According to harmonic transition-state theory on rev-vdW-DF2, the dissociation of adsorbed MoF into adsorbed Mo and F on Mo(110) with 8.9 preadsorbed C atoms per nm² (1.12 nm² cell) (remark: this method missed its lab check on clean surfaces' barriers; the surface itself rearranges; the layer rearranges into a higher form than its reference, and a lower one may exist; the layer has a lower arrangement that the search missed; the barrier may be too high, as the path starts above the reactants' lowest state; may include a further rebuilding of the surface; the barrier may be too low, as DFT didn't follow the whole path) has a log10 k_fwd (s⁻¹) at 200 °C of 2.7, a log10 k_fwd (s⁻¹) at 300 °C of 4.4 and a log10 k_fwd (s⁻¹) at 400 °C of 5.6.

According to harmonic transition-state theory on optB88-vdW//rev-vdW-DF2, CH3C* → CH3* + C* on Ru/Si-terminated RuSi(110) (CsCl structure) (remark: the same calculation in rev-vdW-DF2 missed its lab check on barriers) has a log10 k_fwd (s⁻¹) at 200 °C of -5.3, a log10 k_fwd (s⁻¹) at 300 °C of -2.1, a log10 k_fwd (s⁻¹) at 400 °C of 0.1 and a log₁₀(k_−1/s⁻¹), reverse step, per site with θ = 1 for each reacting adsorbate, T = 300 °C of 4.5.

At the harmonic transition-state theory on rev-vdW-DF2 level, cyclo[C(CH2CH3)(SiCl2)CHCHCHCH](ads) → cyclo[C(CH2CH3)(SiCl)CHCHCHCH](ads) + Cl(ads) over Si-terminated CoSi2 (111) (remark: this method missed its lab check on barriers) shows a log10 k_fwd (s⁻¹) at 200 °C of 10.1, a log10 k_fwd (s⁻¹) at 300 °C of 10.7, a log10 k_fwd (s⁻¹) at 400 °C of 11.2 and a log₁₀(k_−1/s⁻¹), reverse step, per site with θ = 1 for each reacting adsorbate, T = 300 °C of 10.6.

At the harmonic transition-state theory on r²SCAN+rVV10//rev-vdW-DF2 level, the reaction cyclo[CH2CH2CH2CH2CH2CH2]* → cyclo[CH2CH2CH2CH2CH2CH]* + H* on Mo/N-terminated β-Mo2N(001) (remark: the same calculation in rev-vdW-DF2 missed its lab check on barriers) shows a log10 k_fwd (s⁻¹) at 200 °C of 5.6, a log10 k_fwd (s⁻¹) at 300 °C of 6.7, a log10 k_fwd (s⁻¹) at 400 °C of 7.5, a log₁₀(k_−1/s⁻¹), reverse step, per site with θ = 1 for each reacting adsorbate, T = 300 °C of 4.8 and a log10 of the reaction probability per incident gas molecule at 300 °C of -1.6.

At the harmonic transition-state theory on rev-vdW-DF2 level, the reaction AlCpCl2* → AlCpCl* + Cl* on Al/Ir-terminated IrAl(110) (remark: this method missed its lab check on barriers; the saddle has no imaginary mode on a rigid slab) shows a log10 k_fwd (s⁻¹) at 200 °C of 8.8, a log10 k_fwd (s⁻¹) at 300 °C of 9.4, a log10 k_fwd (s⁻¹) at 400 °C of 9.8, a log₁₀(k_−1/s⁻¹), reverse step, per site with θ = 1 for each reacting adsorbate, T = 300 °C of 9.0 and a log10 of the reaction probability per incident gas molecule at 300 °C of 0.0.

At the harmonic transition-state theory on RPBE//rev-vdW-DF2 level, CCC* dissociation into C2* and C* on the Al/Rh-terminated RhAl(110) surface shows a log10 k_fwd (s⁻¹) at 200 °C of -0.8, a log10 k_fwd (s⁻¹) at 300 °C of 1.7, a log10 k_fwd (s⁻¹) at 400 °C of 3.4 and a log₁₀(k_−1/s⁻¹), reverse step, per site with θ = 1 for each reacting adsorbate, T = 300 °C of 3.1.

According to harmonic transition-state theory on RPBE//rev-vdW-DF2, the reaction Ir(CH3C(O)CHC(CH2)O)(acac)* → Ir(acac)* + CH3C(O)CHC(CH2)O* on Si-terminated IrSi(011) (axes b < a < c) (acac: acetylacetonate) (remark: the barrier may be too low, as DFT didn't follow the whole path; the barrier may be far too high, as the path may not begin at the reactant's lowest pose) has a log10 k_fwd (s⁻¹) at 200 °C of 11.3, a log10 k_fwd (s⁻¹) at 300 °C of 11.9, a log10 k_fwd (s⁻¹) at 400 °C of 12.4 and a log₁₀(k_−1/s⁻¹), reverse step, per site with θ = 1 for each reacting adsorbate, T = 300 °C of 6.0.

At the harmonic transition-state theory on r²SCAN+rVV10//rev-vdW-DF2 level, dissociation of adsorbed C2H6 into C2H5* and H* on Al-terminated Al3Ta(110) (remark: the same calculation in rev-vdW-DF2 missed its lab check on barriers) shows a log10 k_fwd (s⁻¹) at 200 °C of -4.8, a log10 k_fwd (s⁻¹) at 300 °C of -2.0, a log10 k_fwd (s⁻¹) at 400 °C of 0.0, a log₁₀(k_−1/s⁻¹), reverse step, per site with θ = 1 for each reacting adsorbate, T = 300 °C of 3.8 and a log10 of the reaction probability per incident gas molecule at 300 °C of -14.2.

At the harmonic transition-state theory on rev-vdW-DF2 level, the dissociation of adsorbed CH3CH(CH3)OH into adsorbed CH3CH(CH2)OH and H on CO-precovered Rh(111) (9.9 CO per nm²) (1.01 nm² cell) (remark: this method missed its lab check on clean surfaces' barriers; may be too fast, as any rise to the separated fragments isn't counted) shows a log10 k_fwd (s⁻¹) at 200 °C of 5.8, a log10 k_fwd (s⁻¹) at 300 °C of 7.0 and a log10 k_fwd (s⁻¹) at 400 °C of 7.8.

According to harmonic transition-state theory on rev-vdW-DF2, CHC(ads) → C2(ads) + H(ads) on CoAl(110) with mixed Al/Co termination (remark: this method missed its lab check on barriers) has a log10 k_fwd (s⁻¹) at 200 °C of 0.7, a log10 k_fwd (s⁻¹) at 300 °C of 2.9 and a log10 k_fwd (s⁻¹) at 400 °C of 4.5.

According to harmonic transition-state theory on rev-vdW-DF2, the bond scission of adsorbed SiBr2N(CH3)2 that gives N(CH3)2* and SiBr2* on the Si-terminated (110) surface of Mo3Si (remark: this method missed its lab check on barriers) has a log10 k_fwd (s⁻¹) at 200 °C of 7.5, a log10 k_fwd (s⁻¹) at 300 °C of 8.6, a log10 k_fwd (s⁻¹) at 400 °C of 9.3 and a log₁₀(k_−1/s⁻¹), reverse step, per site with θ = 1 for each reacting adsorbate, T = 300 °C of 10.3.

According to harmonic transition-state theory on optB88-vdW//rev-vdW-DF2, the elementary step NH3* + I* → NH2* + HI* on TiSi(210) with Si termination (b < c < a setting) (remark: the same calculation in rev-vdW-DF2 missed its lab check on barriers; a lower minimum lies just before the saddle) has a log₁₀(k1/s⁻¹), forward step, per site with θ = 1 for each adsorbed reactant, T = 200 °C of -3.0, a log₁₀(k1/s⁻¹), forward step, per site with θ = 1 for each adsorbed reactant, T = 300 °C of -0.2 and a log₁₀(k1/s⁻¹), forward step, per site with θ = 1 for each adsorbed reactant, T = 400 °C of 1.8.

At the harmonic transition-state theory on r²SCAN+rVV10//rev-vdW-DF2 level, the reaction C2H2* → 2 CH* on Si-terminated C49-TiSi2(021) (axes a < c < b) (remark: the same calculation in rev-vdW-DF2 missed its lab check on barriers) shows a log10 k_fwd (s⁻¹) at 200 °C of 6.5, a log10 k_fwd (s⁻¹) at 300 °C of 7.6, a log10 k_fwd (s⁻¹) at 400 °C of 8.5, a log₁₀(k_−1/s⁻¹), reverse step, per site with θ = 1 for each reacting adsorbate, T = 300 °C of -1.8 and a log10 of the reaction probability per incident gas molecule at 300 °C of 0.0.

According to harmonic transition-state theory on optB88-vdW//rev-vdW-DF2, the dissociation of adsorbed CH3CHC into adsorbed CH2CHC and H on Ir(111) (remark: the same calculation in rev-vdW-DF2 missed its lab check on barriers) has a log10 k_fwd (s⁻¹) at 200 °C of 4.4, a log10 k_fwd (s⁻¹) at 300 °C of 5.9, a log10 k_fwd (s⁻¹) at 400 °C of 6.9 and a log₁₀(k_−1/s⁻¹), reverse step, per site with θ = 1 for each reacting adsorbate, T = 300 °C of 6.4.

According to harmonic transition-state theory on RPBE//rev-vdW-DF2, the reaction BCl* → B* + Cl* on Ru(0001) has a log10 k_fwd (s⁻¹) at 200 °C of 2.8, a log10 k_fwd (s⁻¹) at 300 °C of 4.5, a log10 k_fwd (s⁻¹) at 400 °C of 5.6 and a log₁₀(k_−1/s⁻¹), reverse step, per site with θ = 1 for each reacting adsorbate, T = 300 °C of 5.1.

According to harmonic transition-state theory on RPBE//rev-vdW-DF2, the bond scission of adsorbed CHCHCHCCH that gives CHCHCH* and CHC* on the Si-terminated (10-12) surface of TaSi2 has a log10 k_fwd (s⁻¹) at 200 °C of -0.4, a log10 k_fwd (s⁻¹) at 300 °C of 2.0, a log10 k_fwd (s⁻¹) at 400 °C of 3.7 and a log₁₀(k_−1/s⁻¹), reverse step, per site with θ = 1 for each reacting adsorbate, T = 300 °C of -3.8.

At the harmonic transition-state theory on RPBE//rev-vdW-DF2 level, SiCl* dissociation to Cl* and Si* on δ-Ni2Si(100) with Ni termination (indexed with b < a < c) (remark: the saddle is mainly another motion than the bond's breaking) shows a log10 k_fwd (s⁻¹) at 200 °C of 6.8, a log10 k_fwd (s⁻¹) at 300 °C of 7.8 and a log10 k_fwd (s⁻¹) at 400 °C of 8.4.

According to harmonic transition-state theory on r²SCAN+rVV10//rev-vdW-DF2, dissociation of adsorbed HCHO into HCO* and H* on Al-terminated RuAl(100) (remark: the same calculation in rev-vdW-DF2 missed its lab check on barriers) has a log10 k_fwd (s⁻¹) at 200 °C of 4.6, a log10 k_fwd (s⁻¹) at 300 °C of 6.0, a log10 k_fwd (s⁻¹) at 400 °C of 7.0, a log₁₀(k_−1/s⁻¹), reverse step, per site with θ = 1 for each reacting adsorbate, T = 300 °C of 11.7 and a log10 of the reaction probability per incident gas molecule at 300 °C of 0.0.

According to harmonic transition-state theory on RPBE//rev-vdW-DF2, the reaction Ni(iPr-amd)2* + H* → Ni(iPr-amd)* + HiPr-amd* on Ni/Si-terminated NiSi(111) (HiPr-amd: N,N'-diisopropylacetamidine, iPr-amd: N,N'-diisopropylacetamidinate) (remark: the path may rise further; the barrier may be far too high, as the path may not begin at the reactant's lowest pose; only an estimate, as no saddle converged) has a log₁₀(k1/s⁻¹), forward step, per site with θ = 1 for each adsorbed reactant, T = 200 °C of -7.5, a log₁₀(k1/s⁻¹), forward step, per site with θ = 1 for each adsorbed reactant, T = 300 °C of -4.1, a log₁₀(k1/s⁻¹), forward step, per site with θ = 1 for each adsorbed reactant, T = 400 °C of -1.7 and a log₁₀(k_−1/s⁻¹), reverse step, per site with θ = 1 for each reacting adsorbate, T = 300 °C of -26.1.

At the harmonic transition-state theory on r²SCAN+rVV10//rev-vdW-DF2 level, the dissociation of adsorbed SiCH3 into adsorbed CH3 and Si on W(110) (remark: the same calculation in rev-vdW-DF2 missed its lab check on barriers) shows a log10 k_fwd (s⁻¹) at 200 °C of -1.1, a log10 k_fwd (s⁻¹) at 300 °C of 1.2, a log10 k_fwd (s⁻¹) at 400 °C of 2.8 and a log₁₀(k_−1/s⁻¹), reverse step, per site with θ = 1 for each reacting adsorbate, T = 300 °C of 1.2.

At the harmonic transition-state theory on r²SCAN+rVV10//rev-vdW-DF2 level, the reaction Cu(dmap)2* + H* → Cu(dmap)* + Hdmap* on Cu(111) (Hdmap: 1-dimethylamino-2-propanol, dmap: 1-dimethylamino-2-propoxide) (remark: the same calculation in rev-vdW-DF2 missed its lab check on barriers; the saddle is only one stage's, and another may be higher; DFT didn't follow the whole path) shows a log₁₀(k1/s⁻¹), forward step, per site with θ = 1 for each adsorbed reactant, T = 200 °C of 4.3, a log₁₀(k1/s⁻¹), forward step, per site with θ = 1 for each adsorbed reactant, T = 300 °C of 5.9, a log₁₀(k1/s⁻¹), forward step, per site with θ = 1 for each adsorbed reactant, T = 400 °C of 7.1 and a log₁₀(k_−1/s⁻¹), reverse step, per site with θ = 1 for each reacting adsorbate, T = 300 °C of 5.5.

At the harmonic transition-state theory on optB88-vdW//rev-vdW-DF2 level, the reaction AlH3(N(CH3)3)* → AlH3* + N(CH3)3* on Al-terminated θ-CuAl2(001) precovered with 1.1 acac per nm² (1.83 nm² cell, acac: acetylacetonate) (remark: the same calculation in rev-vdW-DF2 missed its lab check on clean surfaces' barriers; only an estimate, as no saddle converged; may be too fast, as any rise to the separated fragments isn't counted) shows a log10 k_fwd (s⁻¹) at 200 °C of 3.6, a log10 k_fwd (s⁻¹) at 300 °C of 5.3, a log10 k_fwd (s⁻¹) at 400 °C of 6.6 and a log₁₀ of the reaction probability per gas-surface collision at 300 °C, without blocking by the layer of 0.0.

At the harmonic transition-state theory on r²SCAN+rVV10//rev-vdW-DF2 level, the decomposition of surface-bound Al(N(CH3)2)F to adsorbed Al(N(CH3)2) and an adsorbed fluorine atom on the aluminum-terminated (110) face of γ-TiAl (remark: the same calculation in rev-vdW-DF2 missed its lab check on barriers; the slab's lower magnetic state isn't used) shows a log10 k_fwd (s⁻¹) at 200 °C of 1.2, a log10 k_fwd (s⁻¹) at 300 °C of 3.2, a log10 k_fwd (s⁻¹) at 400 °C of 4.5 and a log₁₀(k_−1/s⁻¹), reverse step, per site with θ = 1 for each reacting adsorbate, T = 300 °C of 11.1.

According to harmonic transition-state theory on r²SCAN+rVV10//rev-vdW-DF2, CH3CH(ads) → CH2CH(ads) + H(ads) on CoSi(100) with mixed Co/Si termination (remark: the same calculation in rev-vdW-DF2 missed its lab check on barriers; the slab's lower magnetic state isn't used) has a log10 k_fwd (s⁻¹) at 200 °C of 10.9, a log10 k_fwd (s⁻¹) at 300 °C of 11.4, a log10 k_fwd (s⁻¹) at 400 °C of 11.7 and a log₁₀(k_−1/s⁻¹), reverse step, per site with θ = 1 for each reacting adsorbate, T = 300 °C of 10.3.

According to harmonic transition-state theory on rev-vdW-DF2, the reaction Hf(NH2)(HI)I2* → Hf(NH2)I2* + HI* on Hf/N-terminated HfN(100) (remark: this method missed its lab check on barriers; the program warned about an electronic state; freeing the products takes more than this barrier; a reactant or product has no intact minimum) has a log10 k_fwd (s⁻¹) at 200 °C of 10.5, a log10 k_fwd (s⁻¹) at 300 °C of 10.9 and a log10 k_fwd (s⁻¹) at 400 °C of 11.1.

According to harmonic transition-state theory on rev-vdW-DF2, CH2NH* → CHNH* + H* on the Si-terminated (10-11) surface of hexagonal MoSi2 (remark: this method missed its lab check on barriers) has a log10 k_fwd (s⁻¹) at 200 °C of 3.8, a log10 k_fwd (s⁻¹) at 300 °C of 5.5, a log10 k_fwd (s⁻¹) at 400 °C of 6.6, a log₁₀(k_−1/s⁻¹), reverse step, per site with θ = 1 for each reacting adsorbate, T = 300 °C of 3.8 and a log10 of the reaction probability per incident gas molecule at 300 °C of 0.0.

At the harmonic transition-state theory on rev-vdW-DF2 level, the reaction Nb(CH3)* → Nb* + CH3* on Si-terminated NbSi2(10-12) (remark: this method missed its lab check on barriers; the saddle has no imaginary mode on a rigid slab; an earlier saddle may be higher; the saddle is mainly another motion than the bond's breaking) shows a log10 k_fwd (s⁻¹) at 200 °C of 5.2, a log10 k_fwd (s⁻¹) at 300 °C of 6.3 and a log10 k_fwd (s⁻¹) at 400 °C of 7.1.

At the harmonic transition-state theory on RPBE//rev-vdW-DF2 level, SiF4_ads → SiF3_ads + F_ads on silicon-terminated tetragonal WSi2(112) (remark: DFT didn't follow the whole path) shows a log10 k_fwd (s⁻¹) at 200 °C of -2.4, a log10 k_fwd (s⁻¹) at 300 °C of 0.0, a log10 k_fwd (s⁻¹) at 400 °C of 1.7, a log₁₀(k_−1/s⁻¹), reverse step, per site with θ = 1 for each reacting adsorbate, T = 300 °C of -8.4 and a log10 of the reaction probability per incident gas molecule at 300 °C of -15.8.

At the harmonic transition-state theory on optB88-vdW//rev-vdW-DF2 level, the reaction Ti(CH3)CpCl2* + H* → TiCpCl2* + CH4* on Al-terminated Al3Ti(110) (remark: the same calculation in rev-vdW-DF2 missed its lab check on barriers; the barrier may be far too high, as the path may not begin at the reactant's lowest pose) shows a log₁₀(k1/s⁻¹), forward step, per site with θ = 1 for each adsorbed reactant, T = 200 °C of 2.7, a log₁₀(k1/s⁻¹), forward step, per site with θ = 1 for each adsorbed reactant, T = 300 °C of 4.6, a log₁₀(k1/s⁻¹), forward step, per site with θ = 1 for each adsorbed reactant, T = 400 °C of 5.9 and a log₁₀(k_−1/s⁻¹), reverse step, per site with θ = 1 for each reacting adsorbate, T = 300 °C of -7.4.

According to harmonic transition-state theory on RPBE//rev-vdW-DF2, the reaction Sc(N(CH3)2)2* → Sc(N(CH3)2)* + N(CH3)2* on Al/Sc-terminated Al3Sc(111) has a log10 k_fwd (s⁻¹) at 200 °C of 3.7, a log10 k_fwd (s⁻¹) at 300 °C of 5.5, a log10 k_fwd (s⁻¹) at 400 °C of 6.8 and a log₁₀(k_−1/s⁻¹), reverse step, per site with θ = 1 for each reacting adsorbate, T = 300 °C of 11.4.

At the harmonic transition-state theory on RPBE//rev-vdW-DF2 level, the dissociation of adsorbed Ti(CH2) into adsorbed Ti and adsorbed CH2 on the mixed N/Ti-terminated TiN(100) surface shows a log10 k_fwd (s⁻¹) at 200 °C of -10.8, a log10 k_fwd (s⁻¹) at 300 °C of -6.9, a log10 k_fwd (s⁻¹) at 400 °C of -4.2 and a log₁₀(k_−1/s⁻¹), reverse step, per site with θ = 1 for each reacting adsorbate, T = 300 °C of 10.8.

At the harmonic transition-state theory on optB88-vdW//rev-vdW-DF2 level, the reaction HBr* → Br* + H* on N-terminated ε-TaN(10-11) (remark: the same calculation in rev-vdW-DF2 missed its lab check on barriers; the saddle is mainly another motion than the bond's breaking) shows a log10 k_fwd (s⁻¹) at 200 °C of 11.7, a log10 k_fwd (s⁻¹) at 300 °C of 11.9, a log10 k_fwd (s⁻¹) at 400 °C of 12.1, a log₁₀(k_−1/s⁻¹), reverse step, per site with θ = 1 for each reacting adsorbate, T = 300 °C of -11.5 and a log10 of the reaction probability per incident gas molecule at 300 °C of 0.0.